| Compound | Space group | System | Theory | Theoretical smallest direct gap [eV] |
|---|---|---|---|---|
| Ca2SnSe3 | P-3m1 | on the lattice of Ca2SnS3 | MVS | 1.644 |
| FrAu2CuSe2 | C2/m | - | HSE06 | 2.404 |
| ZrSn3S6Se2 | C2/m | - | HSE06 | 1.218 |
| MgCd2Zn2Se5 | I-4m2 | - | HSE06 | 2.021 |